Relaxed structures from a DFT study of interstitial H near the interface of Si3N4 on the polar faces of GaN

They can include metastable forms and reference structures, such as a clean host or a free molecule. Learned potentials proposed many of the starting structures, and made any amorphous part.

A periodic cell (Ga75H22N146Si50, charge -1), relaxed in r2SCAN:
293
Lattice="11.4786 0 0 -0.4415 11.4701 0 -0.2932 -0.2245 23.9293" pbc="T T T"
H 7.205 10.307 0.007
N 10.154 1.223 0.435
N 0.026 6.617 0.538
N 9.178 4.394 0.677
N 1.677 0.422 0.818
N 6.983 1.958 0.775
N 3.832 2.706 0.833
N 0.757 3.555 0.83
N 6.125 4.972 0.757
N 3.048 5.766 0.846
N 2.155 8.847 0.812
N 10.528 9.625 0.763
N 4.295 11.082 0.775
N 8.292 7.343 0.909
N 5.248 8.067 0.87
N 7.402 10.397 0.993
Ga 8.726 2.49 1.241
Ga 0.397 1.668 1.349
Ga 10.124 7.829 1.332
Ga 9.219 10.961 1.298
Ga 6.517 0.27 1.44
Ga 3.36 0.892 1.444
Ga 5.685 3.162 1.401
Ga 10.943 4.861 1.413
Ga 7.838 5.548 1.449
Ga 4.741 6.251 1.404
Ga 1.778 7.02 1.355
Ga 0.83 10.174 1.37
Ga 2.576 4.078 1.46
Ga 6.982 8.604 1.532
Ga 3.903 9.328 1.477
N 8.78 2.496 3.247
N 0.345 1.733 3.318
N 10.954 4.819 3.327
N 1.681 7.082 3.333
N 10.09 7.834 3.289
N 0.799 10.115 3.34
N 9.202 10.929 3.272
N 6.512 0.193 3.384
N 3.456 0.941 3.39
N 5.64 3.25 3.355
N 2.557 3.996 3.398
N 7.859 5.532 3.362
N 4.798 6.307 3.369
N 6.978 8.6 3.432
N 3.89 9.355 3.391
Ga 1.665 0.441 3.98
Ga 10.077 1.231 3.968
Ga 7 1.989 3.954
Ga 3.887 2.725 4.02
Ga 0.791 3.498 3.993
Ga 9.196 4.254 3.974
Ga 6.084 5.02 4.011
Ga 3.008 5.801 3.981
Ga -0.062 6.59 3.997
Ga 8.327 7.321 3.988
Ga 5.206 8.075 4.045
Ga 2.104 8.855 4.011
Ga 10.513 9.637 3.955
Ga 7.432 10.415 3.978
Ga 4.323 11.147 4.043
N 1.667 0.451 5.944
N 10.078 1.224 5.916
N 6.997 1.982 5.915
N 0.795 3.5 5.943
N 9.197 4.257 5.919
N 6.09 5.022 5.947
N 2.998 5.805 5.94
N -0.075 6.566 5.933
N 8.307 7.32 5.915
N 10.5 9.635 5.908
N 7.415 10.399 5.914
N 3.887 2.736 5.964
N 5.19 8.089 5.973
N 2.104 8.872 5.955
N 4.314 11.148 5.978
Ga 10.068 7.845 6.543
Ga 6.975 8.608 6.55
Ga 6.532 0.202 6.578
Ga 3.427 0.959 6.615
Ga 0.357 1.72 6.622
Ga 8.754 2.474 6.594
Ga 5.66 3.231 6.589
Ga 2.563 4.02 6.592
Ga 10.96 4.778 6.579
Ga 7.863 5.532 6.552
Ga 4.763 6.293 6.598
Ga 1.69 7.089 6.598
Ga 3.864 9.366 6.621
Ga 0.782 10.147 6.605
Ga 9.171 10.918 6.557
N 6.505 0.202 8.516
N 8.762 2.465 8.545
N 5.659 3.222 8.534
N 2.57 4.029 8.543
N 10.97 4.784 8.524
N 7.858 5.522 8.481
N 4.765 6.279 8.538
N 1.692 7.112 8.543
N 10.059 7.842 8.464
N 6.959 8.592 8.472
N 9.142 10.924 8.476
N 3.43 0.968 8.559
N 0.371 1.724 8.586
N 3.845 9.357 8.562
N 0.764 10.156 8.576
Ga 9.19 4.269 9.137
Ga -0.084 6.598 9.116
Ga 8.287 7.319 9.098
Ga 5.202 8.079 9.142
Ga 10.45 9.645 9.104
Ga 10.082 1.17 9.236
Ga 6.99 1.958 9.191
Ga 3.887 2.752 9.208
Ga 0.822 3.521 9.21
Ga 6.106 5.003 9.153
Ga 2.988 5.815 9.204
Ga 7.376 10.383 9.164
Ga 4.303 11.144 9.184
Ga 1.696 0.448 9.286
Ga 2.073 8.896 9.273
H 8.921 9.73 10.834
N 9.944 9.571 10.945
N -0.085 6.647 11.038
N 8.245 7.272 11.009
N 7.29 10.302 11.049
N 9.198 4.284 11.064
N 6.109 4.962 11.101
N 5.168 8.02 11.072
N 4.271 11.109 11.117
N 1.793 0.529 11.237
N 10.18 1.205 11.178
N 7.02 1.934 11.158
N 3.914 2.802 11.162
N 0.86 3.614 11.185
N 2.969 5.853 11.15
N 2.041 8.94 11.252
Ga 10.951 4.877 11.637
Ga 6.527 0.096 11.7
Ga 8.827 2.468 11.723
Ga 7.838 5.553 11.718
Ga 4.774 6.243 11.707
Ga 9.991 7.815 11.672
Ga 6.942 8.569 11.673
Ga 3.894 9.299 11.748
Ga 3.547 1.01 11.838
Ga 0.453 1.83 11.816
Ga 5.696 3.197 11.769
Ga 1.634 7.123 11.824
Ga 2.615 4.098 11.913
Ga 0.966 10.318 12.322
Ga 10.044 11.018 12.269
H 3.855 1.156 13.441
H 0.359 1.743 13.363
N 6.135 -0.028 13.542
N 8.98 2.915 13.573
N 10.814 5.2 13.58
N 8.098 5.746 13.633
N 5.027 6.073 13.601
N 9.998 7.812 13.587
N 6.99 8.25 13.579
N 2.958 4.265 13.801
N 1.407 7.167 13.759
N 4.096 8.639 13.759
N 5.594 3.123 13.861
H 0.013 4.542 13.994
N 9.075 -0.012 14.058
H 6.564 3.371 14.092
Si 9.172 4.546 14.078
Si 8.407 7.402 14.128
H 4.304 9.581 14.126
N 1.774 9.857 14.119
Si 5.519 7.578 14.192
Si -0.212 6.848 14.255
H 0.454 2.686 14.447
Si 4.572 4.624 14.352
Si 5.599 1.303 14.548
Si 2.447 8.318 14.53
Si 6.984 11.167 14.621
H 9.32 10.953 14.661
Si 8.85 1.689 14.754
N 0.563 3.405 15.174
N 7.248 1.368 15.289
Si 2.187 3.899 15.273
Si 0.953 10.591 15.335
N 1.53 0.806 15.54
N 10.719 10.616 15.735
N 9.224 4.32 15.751
N 8.491 7.856 15.844
N 4.665 0.44 15.909
N 3.381 2.731 15.854
N 5.719 7.62 15.912
N 6.597 10.157 15.929
N 10.113 1.829 15.96
N -0.375 6.792 16.014
N 4.726 4.819 16.089
Si 10.631 3.454 16.187
N 2.833 8.001 16.22
Si -0.085 0.792 16.314
Si 3.043 1.169 16.288
H 9.063 5.119 16.349
N 1.971 5.247 16.41
Si 7.056 8.575 16.433
Si 9.818 7.584 16.896
Si 4.413 7.903 16.922
Si 5.285 10.848 16.911
H 6.422 2.031 17.048
Si 4.555 3.328 16.983
N 1.332 10.035 16.981
Si 3.469 5.382 17.207
Si 0.515 5.751 17.153
Si -0.326 10.188 17.355
N 11.085 4.209 17.626
Si 2.551 9.14 17.637
N 4.284 9.553 17.552
N 5.712 2.344 17.72
H 6.823 6.029 17.835
N 2.624 1.341 17.941
N -0.122 0.309 18.044
N 10.321 8.901 17.963
N 9.408 6.431 18.089
N 4.103 6.671 18.121
N 6.875 0.104 18.175
N 3.516 3.99 18.205
N 7.108 8.747 18.154
H 2.087 0.593 18.352
H 8.766 2.126 18.638
N 0.621 6.736 18.599
Si 7.94 5.979 18.791
Si 2.682 2.723 18.938
Si 7.386 10.342 18.881
Si 5.937 1.256 19.145
N 9.649 2.194 19.139
Si 10.073 3.875 19.057
N 8.365 4.414 19.336
Si 10.369 0.673 19.437
Si 10.578 6.501 19.372
N 2.138 8.821 19.367
N 8.988 10.655 19.52
Si 6.513 8.11 19.719
Si 10.119 9.279 19.661
Si 4.293 6.257 19.837
N 4.988 -0.075 19.953
N 1.298 3.011 19.961
Si 1.619 7.246 19.957
N 3.805 2.296 20.141
N 10.935 4.968 20.084
N 5.442 4.884 20.178
N 7.508 6.844 20.247
N 2.579 5.838 20.284
N 9.911 7.752 20.331
N 4.91 7.907 20.288
N 6.647 9.739 20.317
N 6.407 2.458 20.368
Si 7.122 4.024 20.434
N 2.153 0.3 20.514
Si 1.131 4.636 20.614
N -0.015 9.869 20.614
Si 1.732 10.044 20.597
Si 3.785 0.731 20.795
Si 4.905 3.35 20.76
Si 4.792 9.723 20.806
N 10.998 0.919 21.146
Si 1.139 1.582 21.052
H -0.371 10.69 21.122
Si 8.7 7.354 21.471
H 0.179 8.218 21.533
N 0.716 7.351 21.575
N 3.151 9.862 21.688
Si 7.27 10.082 21.914
N 8.369 0.274 22.141
N 7.367 4.287 22.172
N 0.778 4.814 22.323
N 8.212 8.732 22.318
N 4.522 3.626 22.416
N 9.548 6.01 22.363
N 5.541 10.14 22.406
H 7.568 0.809 22.499
N 4.086 0.929 22.473
Si 9.807 1.247 22.501
N 1.68 2.289 22.534
N 10.123 3.022 22.515
H 5.505 6.111 22.56
Si -0.161 6.221 22.65
Si 8.971 4.381 22.834
Si 5.79 4.712 22.939
Si 3.431 2.395 23.042
Si 0.382 3.337 23.039
Si 4.058 10.818 22.958
H 1.92 8.618 23.719
H 10.161 9.382 23.671
H 7.946 7.268 23.828
H 4.985 7.892 23.78

A periodic cell (Ga75H22N146Si50, charge +1), relaxed in HSE06:
293
Lattice="11.4786 0 0 -0.4415 11.4701 0 -0.2932 -0.2245 23.9293" pbc="T T T"
H 7.237 10.284 0.026
N 10.162 1.229 0.443
N 0.03 6.627 0.54
N 9.184 4.403 0.685
N 6.994 1.961 0.82
N 3.841 2.712 0.837
N 0.764 3.564 0.833
N 6.131 4.978 0.763
N 2.167 8.854 0.837
N 10.538 9.631 0.788
N 4.303 11.087 0.777
N 1.687 0.427 0.857
N 3.057 5.774 0.886
N 8.304 7.352 0.931
N 5.266 8.075 0.904
N 7.416 10.396 1.011
Ga 8.74 2.496 1.248
Ga 10.133 7.836 1.348
Ga 9.23 10.966 1.313
Ga 6.529 0.265 1.447
Ga 0.405 1.676 1.352
Ga 5.691 3.171 1.406
Ga 10.952 4.872 1.412
Ga 4.754 6.258 1.419
Ga 1.781 7.027 1.364
Ga 0.84 10.178 1.39
Ga 3.376 0.899 1.451
Ga 2.584 4.08 1.463
Ga 7.845 5.557 1.458
Ga 3.917 9.335 1.493
Ga 6.999 8.609 1.567
N 0.355 1.734 3.331
N 8.798 2.498 3.271
N 10.967 4.826 3.337
N 10.102 7.839 3.313
N 9.217 10.927 3.297
N 6.532 0.186 3.403
N 3.475 0.941 3.404
N 5.653 3.257 3.37
N 2.572 3.994 3.408
N 7.874 5.542 3.382
N 4.816 6.311 3.392
N 1.69 7.084 3.354
N 3.909 9.357 3.414
N 0.811 10.115 3.366
N 7.002 8.604 3.472
Ga 7.009 1.988 3.944
Ga 1.681 0.443 3.976
Ga 10.093 1.225 3.978
Ga 3.902 2.726 4.023
Ga 0.804 3.499 3.982
Ga 9.211 4.26 3.975
Ga 6.102 5.023 4.02
Ga 3.023 5.8 3.975
Ga -0.054 6.598 4.008
Ga 8.35 7.326 4.018
Ga 2.121 8.855 4.017
Ga 10.528 9.636 3.973
Ga 7.454 10.419 4.006
Ga 5.228 8.077 4.06
Ga 4.342 11.15 4.052
N 10.096 1.203 5.944
N 6.999 1.976 5.923
N 0.815 3.494 5.94
N 9.217 4.261 5.936
N 3.02 5.797 5.949
N 10.523 9.629 5.94
N 1.686 0.444 5.956
N 3.905 2.731 5.978
N 6.114 5.024 5.969
N -0.071 6.58 5.959
N 8.337 7.329 5.966
N 5.224 8.086 6.001
N 2.128 8.867 5.97
N 7.45 10.4 5.965
N 4.339 11.149 5.999
Ga 8.761 2.464 6.549
Ga 6.554 0.198 6.587
Ga 3.442 0.954 6.612
Ga 0.379 1.718 6.607
Ga 5.673 3.235 6.587
Ga 2.579 4.011 6.583
Ga 10.996 4.78 6.555
Ga 7.883 5.539 6.56
Ga 4.781 6.29 6.598
Ga 1.708 7.079 6.582
Ga 10.093 7.863 6.606
Ga 7.001 8.611 6.581
Ga 3.889 9.363 6.606
Ga 0.803 10.14 6.61
Ga 9.215 10.896 6.6
N 8.758 2.451 8.504
N 2.583 4.005 8.547
N 11.025 4.777 8.506
N 7.895 5.526 8.518
N 1.706 7.082 8.53
N 6.994 8.607 8.539
N 6.54 0.185 8.556
N 3.44 0.956 8.574
N 0.386 1.714 8.588
N 5.669 3.235 8.552
N 4.788 6.277 8.559
N 10.083 7.879 8.572
N 3.883 9.349 8.552
N 0.803 10.133 8.589
N 9.211 10.889 8.567
Ga 9.252 4.238 9.003
Ga -0.062 6.586 9.126
Ga 8.313 7.315 9.147
Ga 5.221 8.078 9.133
Ga 10.089 1.202 9.179
Ga 6.99 1.968 9.169
Ga 3.897 2.738 9.206
Ga 0.846 3.494 9.22
Ga 6.136 5.01 9.161
Ga 2.997 5.788 9.172
Ga 2.123 8.851 9.211
Ga 7.439 10.393 9.168
Ga 4.312 11.133 9.169
Ga 1.7 0.426 9.27
Ga 10.535 9.658 9.28
N 9.357 4.209 10.945
N 10.061 1.23 11.126
N 6.985 1.976 11.145
N 6.073 4.993 11.134
H 8.736 4.995 11.056
N 2.933 5.792 11.128
N -0.093 6.626 11.054
N 8.272 7.343 11.085
N 5.223 8.05 11.083
N 7.422 10.429 11.149
N 4.273 11.091 11.112
N 3.89 2.744 11.166
N 0.852 3.501 11.228
N 2.129 8.829 11.175
N 1.704 0.407 11.255
N 10.528 9.713 11.321
Ga 6.459 0.177 11.716
Ga 8.761 2.519 11.699
Ga 11.039 4.851 11.66
Ga 4.664 6.275 11.686
Ga 10.053 7.869 11.743
Ga 6.964 8.669 11.687
Ga 3.905 9.292 11.746
Ga 0.352 1.694 11.841
Ga 5.645 3.198 11.785
Ga 1.634 7.066 11.813
Ga 3.472 0.95 11.858
Ga 2.607 4.03 11.922
Ga 9.131 10.996 11.866
Ga 0.908 10.093 12.009
Ga 7.343 5.981 12.1
H 3.725 1.108 13.439
H 0.198 1.518 13.385
N 8.927 2.961 13.533
N 6.112 0.026 13.553
N 10.791 5.193 13.578
N 5.073 6.085 13.566
N 10 7.814 13.64
N 6.987 8.226 13.564
N 1.394 7.124 13.739
N 4.052 8.666 13.742
N 2.962 4.302 13.793
N 8.084 5.791 13.771
N 9.027 0.007 13.939
N 5.58 3.129 13.869
H -0.03 4.526 14.021
N 1.56 9.807 13.958
H 6.553 3.367 14.088
Si 9.17 4.561 14.092
H 4.255 9.598 14.134
Si 8.43 7.459 14.216
Si 5.486 7.611 14.202
Si -0.217 6.832 14.277
Si 4.563 4.64 14.358
H 0.476 2.649 14.469
Si 2.372 8.334 14.489
H 9.326 10.989 14.493
Si 5.605 1.34 14.597
Si 6.963 11.203 14.631
Si 8.845 1.73 14.716
N 0.568 3.411 15.143
N 7.266 1.391 15.29
Si 2.188 3.925 15.269
Si 0.901 10.596 15.256
N 1.526 0.805 15.501
N 10.679 10.643 15.681
N 3.376 2.748 15.833
N 9.23 4.306 15.75
N 4.66 0.471 15.902
N 10.122 1.839 15.891
N 5.699 7.654 15.903
N 8.48 7.91 15.886
N 6.582 10.181 15.918
N -0.395 6.784 16.018
N 4.705 4.84 16.081
Si 10.641 3.454 16.181
N 2.807 8.04 16.169
Si -0.091 0.799 16.282
Si 3.022 1.187 16.275
H 9.05 5.087 16.366
N 1.953 5.264 16.398
Si 7.032 8.607 16.459
Si 9.818 7.594 16.922
Si 4.378 7.931 16.904
N 1.296 10.03 16.892
Si 5.27 10.873 16.924
Si 4.536 3.345 16.98
H 6.424 2.062 17.073
Si 3.446 5.401 17.206
Si 0.497 5.751 17.163
Si -0.354 10.201 17.305
N 4.246 9.58 17.517
N 11.085 4.213 17.618
Si 2.513 9.166 17.605
N 5.687 2.359 17.715
H 6.82 6.055 17.843
N 2.587 1.368 17.916
N -0.138 0.319 18.001
N 10.319 8.919 17.951
N 9.406 6.433 18.095
N 4.07 6.702 18.1
N 6.84 0.124 18.173
N 3.501 4.007 18.195
N 7.077 8.778 18.162
H 2.052 0.623 18.334
N 0.607 6.751 18.587
H 8.721 2.154 18.733
Si 7.934 5.995 18.805
Si 2.684 2.732 18.939
Si 7.366 10.371 18.887
N 9.66 2.214 19.112
Si 10.069 3.893 19.056
Si 5.891 1.284 19.156
N 8.364 4.431 19.344
N 2.111 8.85 19.333
Si 10.371 0.689 19.421
Si 10.575 6.516 19.385
N 8.981 10.679 19.495
Si 6.505 8.13 19.728
Si 10.112 9.304 19.65
Si 4.283 6.279 19.827
Si 1.608 7.268 19.94
N 4.981 -0.074 19.951
N 1.32 3.034 19.972
N 3.845 2.281 20.097
N 10.942 4.98 20.078
N 5.431 4.904 20.175
N 2.571 5.864 20.267
N 7.502 6.863 20.251
N 9.897 7.777 20.322
N 4.897 7.928 20.27
N 6.644 9.758 20.323
N 6.41 2.482 20.362
Si 7.117 4.049 20.441
N 2.145 0.324 20.495
Si 1.137 4.66 20.616
N -0.022 9.894 20.595
Si 1.723 10.067 20.577
Si 3.778 0.727 20.798
Si 4.905 3.362 20.757
Si 4.785 9.741 20.805
N 10.996 0.938 21.135
Si 1.137 1.602 21.052
H -0.377 10.708 21.111
N 0.698 7.36 21.546
Si 8.695 7.374 21.475
H 0.156 8.221 21.5
N 3.142 9.89 21.667
Si 7.264 10.095 21.922
N 8.373 0.281 22.149
N 7.365 4.304 22.176
N 0.779 4.829 22.323
N 8.201 8.743 22.325
N 4.518 3.629 22.41
N 9.547 6.025 22.361
N 5.532 10.148 22.402
H 7.569 0.829 22.472
N 4.076 0.937 22.472
Si 9.81 1.257 22.505
N 1.679 2.3 22.538
N 10.124 3.031 22.524
H 5.485 6.115 22.564
Si -0.166 6.231 22.644
Si 8.971 4.394 22.839
Si 5.786 4.718 22.941
Si 3.429 2.403 23.045
Si 0.382 3.35 23.041
Si 4.053 10.828 22.957
H 1.93 8.631 23.747
H 10.176 9.39 23.699
H 5.014 7.902 23.815
H 7.957 7.285 23.852

A periodic cell (Ga75H22N146Si50, charge +1), relaxed in HSE06:
293
Lattice="11.4786 0 0 -0.4415 11.4701 0 -0.2932 -0.2245 23.9293" pbc="T T T"
H 7.237 10.299 0.024
N 10.158 1.231 0.444
N 0.026 6.63 0.541
N 9.182 4.405 0.685
N 6.991 1.966 0.815
N 3.836 2.714 0.836
N 0.759 3.565 0.835
N 6.127 4.982 0.76
N 2.16 8.858 0.838
N 10.534 9.636 0.792
N 4.301 11.089 0.775
N 1.681 0.433 0.864
N 3.049 5.777 0.886
N 8.302 7.358 0.93
N 5.261 8.08 0.899
N 7.413 10.402 1.011
Ga 8.736 2.499 1.247
Ga 10.131 7.84 1.35
Ga 9.227 10.972 1.315
Ga 6.525 0.271 1.445
Ga 0.399 1.682 1.359
Ga 5.687 3.173 1.403
Ga 10.95 4.876 1.412
Ga 4.748 6.263 1.41
Ga 1.776 7.032 1.367
Ga 0.835 10.183 1.393
Ga 3.372 0.902 1.45
Ga 2.578 4.082 1.463
Ga 7.842 5.561 1.453
Ga 3.911 9.339 1.49
Ga 6.995 8.615 1.561
N 0.349 1.745 3.34
N 8.793 2.505 3.268
N 10.963 4.836 3.336
N 10.099 7.847 3.317
N 9.215 10.94 3.299
N 6.527 0.197 3.4
N 3.47 0.948 3.404
N 5.646 3.26 3.365
N 2.562 4.002 3.409
N 7.869 5.549 3.378
N 4.807 6.318 3.383
N 1.683 7.092 3.357
N 3.901 9.367 3.411
N 0.807 10.124 3.369
N 6.996 8.614 3.468
Ga 7.007 1.998 3.946
Ga 1.676 0.454 3.978
Ga 10.086 1.239 3.987
Ga 3.894 2.735 4.02
Ga 0.795 3.513 3.994
Ga 9.209 4.267 3.97
Ga 6.092 5.029 4.006
Ga 3.016 5.808 3.973
Ga -0.059 6.603 4.015
Ga 8.345 7.335 4.011
Ga 5.219 8.084 4.047
Ga 2.115 8.864 4.019
Ga 10.523 9.648 3.973
Ga 7.451 10.432 3.997
Ga 4.338 11.159 4.05
N 7.002 1.989 5.925
N 9.213 4.272 5.927
N 3.011 5.809 5.947
N 10.52 9.648 5.942
N 1.68 0.46 5.96
N 10.087 1.225 5.957
N 3.891 2.743 5.974
N 0.799 3.517 5.957
N 6.098 5.029 5.95
N -0.076 6.587 5.97
N 8.331 7.343 5.963
N 5.212 8.097 5.984
N 2.121 8.877 5.974
N 7.449 10.421 5.953
N 4.338 11.16 5.998
Ga 7.869 5.536 6.529
Ga 6.985 8.636 6.544
Ga 6.554 0.213 6.588
Ga 3.44 0.966 6.609
Ga 0.373 1.736 6.614
Ga 8.756 2.493 6.576
Ga 5.663 3.24 6.577
Ga 2.569 4.026 6.589
Ga 10.971 4.793 6.589
Ga 4.774 6.3 6.585
Ga 1.704 7.088 6.589
Ga 10.093 7.881 6.592
Ga 3.886 9.374 6.604
Ga 0.802 10.155 6.611
Ga 9.209 10.916 6.601
N 8.754 2.5 8.536
N 5.656 3.228 8.533
N 7.855 5.538 8.467
N 4.78 6.29 8.542
N 1.703 7.095 8.544
N 6.969 8.646 8.496
N 6.547 0.195 8.558
N 3.443 0.965 8.57
N 0.384 1.738 8.595
N 2.569 4.023 8.554
N 10.981 4.808 8.557
N 10.074 7.906 8.568
N 3.884 9.36 8.551
N 0.807 10.151 8.595
N 9.211 10.914 8.573
Ga 8.268 7.338 8.997
Ga 9.193 4.302 9.119
Ga 6.107 5.003 9.137
Ga -0.068 6.619 9.133
Ga 5.221 8.084 9.128
Ga 10.083 1.236 9.186
Ga 6.987 1.98 9.178
Ga 3.888 2.75 9.201
Ga 0.827 3.525 9.234
Ga 3.006 5.801 9.185
Ga 2.13 8.868 9.215
Ga 7.441 10.403 9.177
Ga 4.319 11.145 9.166
Ga 1.705 0.454 9.264
Ga 10.536 9.687 9.266
N 8.199 7.255 10.94
H 9.196 7.08 11.017
N 10.068 1.261 11.13
N 9.189 4.354 11.054
N 6.097 4.944 11.096
N 3.011 5.8 11.138
N -0.063 6.676 11.079
N 5.274 8.039 11.073
N 4.293 11.091 11.108
N 1.741 0.471 11.247
N 6.996 1.957 11.152
N 3.885 2.759 11.16
N 0.821 3.557 11.236
N 2.159 8.842 11.185
N 7.455 10.386 11.159
N 10.603 9.839 11.335
Ga 6.487 0.154 11.716
Ga 8.774 2.568 11.693
Ga 10.95 4.881 11.666
Ga 7.787 5.521 11.747
Ga 4.8 6.245 11.704
Ga 7.008 8.603 11.717
Ga 3.959 9.28 11.743
Ga 0.357 1.736 11.842
Ga 5.647 3.186 11.775
Ga 1.73 7.047 11.823
Ga 3.513 0.977 11.852
Ga 2.604 4.051 11.926
Ga 9.122 11.048 11.896
Ga 10.51 8.106 11.964
Ga 1.034 10.193 12.022
H 3.75 1.105 13.438
H 0.225 1.519 13.382
N 8.951 2.95 13.547
N 6.121 0.003 13.55
N 10.813 5.19 13.599
N 8.109 5.768 13.624
N 5.033 6.084 13.596
N 7 8.258 13.585
N 1.396 7.148 13.738
N 10.023 7.807 13.699
N 4.073 8.671 13.735
N 2.95 4.283 13.8
N 9.04 -0.002 13.937
N 5.577 3.117 13.867
H -0.006 4.509 14.011
N 1.588 9.828 13.959
H 6.547 3.367 14.082
Si 9.17 4.561 14.089
H 4.286 9.603 14.12
Si 8.401 7.4 14.164
Si 5.503 7.593 14.195
Si -0.189 6.792 14.322
Si 4.556 4.635 14.362
H 0.469 2.64 14.479
Si 2.4 8.346 14.487
H 9.338 10.98 14.494
Si 5.613 1.327 14.589
Si 6.971 11.18 14.628
Si 8.848 1.72 14.718
N 0.563 3.395 15.159
N 7.271 1.372 15.284
Si 2.185 3.906 15.278
Si 0.907 10.598 15.262
N 1.53 0.802 15.511
N 10.683 10.639 15.675
N 3.378 2.736 15.841
N 9.219 4.317 15.751
N 4.667 0.459 15.9
N 10.115 1.831 15.905
N 5.702 7.643 15.9
N 8.472 7.836 15.863
N 6.601 10.167 15.925
N -0.381 6.761 16.043
N 4.707 4.826 16.088
Si 10.628 3.451 16.183
N 2.815 8.037 16.165
Si -0.09 0.796 16.289
Si 3.031 1.176 16.281
H 9.047 5.093 16.374
N 1.954 5.25 16.406
Si 7.044 8.581 16.446
Si 9.808 7.568 16.916
Si 4.386 7.922 16.901
N 1.295 10.014 16.891
Si 5.282 10.861 16.922
Si 4.539 3.334 16.985
H 6.423 2.047 17.072
Si 3.451 5.389 17.207
Si 0.503 5.728 17.184
Si -0.358 10.187 17.3
N 4.253 9.571 17.517
N 11.078 4.198 17.625
Si 2.52 9.157 17.604
N 5.69 2.346 17.718
H 6.819 6.04 17.847
N 2.593 1.354 17.922
N 10.307 8.903 17.938
N -0.138 0.303 18.003
N 9.406 6.417 18.101
N 4.07 6.695 18.099
N 6.846 0.114 18.174
N 3.503 3.997 18.2
N 7.088 8.762 18.154
H 2.056 0.611 18.34
N 0.609 6.738 18.599
H 8.73 2.137 18.713
Si 7.933 5.981 18.808
Si 2.683 2.723 18.942
Si 7.371 10.357 18.881
N 9.658 2.199 19.118
Si 10.067 3.879 19.064
Si 5.897 1.272 19.157
N 8.363 4.417 19.348
N 2.115 8.84 19.332
Si 10.371 0.676 19.424
Si 10.573 6.503 19.39
N 8.982 10.665 19.494
Si 10.111 9.29 19.641
Si 6.507 8.118 19.723
Si 4.284 6.27 19.826
Si 1.61 7.26 19.946
N 4.981 -0.08 19.952
N 1.317 3.026 19.972
N 3.838 2.276 20.106
N 10.939 4.968 20.083
N 5.432 4.895 20.175
N 2.573 5.856 20.272
N 7.502 6.853 20.253
N 9.898 7.769 20.322
N 4.899 7.919 20.268
N 6.645 9.747 20.317
N 6.407 2.471 20.366
Si 7.116 4.036 20.444
N 2.144 0.316 20.499
Si 1.136 4.652 20.619
N -0.021 9.884 20.582
Si 1.724 10.06 20.574
Si 3.778 0.72 20.799
Si 4.904 3.355 20.758
Si 4.786 9.733 20.802
N 10.996 0.928 21.138
Si 1.136 1.595 21.054
H -0.378 10.695 21.101
Si 8.694 7.367 21.475
H 0.155 8.216 21.5
N 0.699 7.356 21.55
N 3.143 9.883 21.666
Si 7.265 10.087 21.917
N 8.374 0.273 22.148
N 7.364 4.298 22.178
N 0.778 4.825 22.326
N 8.201 8.736 22.325
N 4.517 3.626 22.411
N 9.547 6.02 22.361
N 5.533 10.143 22.4
H 7.568 0.821 22.467
N 4.075 0.933 22.473
Si 9.809 1.252 22.505
N 1.676 2.296 22.539
N 10.122 3.027 22.524
H 5.485 6.112 22.559
Si -0.166 6.228 22.645
Si 8.97 4.391 22.839
Si 5.784 4.716 22.938
Si 3.426 2.4 23.044
Si 0.379 3.346 23.042
Si 4.055 10.824 22.954
H 1.921 8.634 23.747
H 10.172 9.394 23.702
H 5.01 7.911 23.811
H 7.958 7.294 23.851
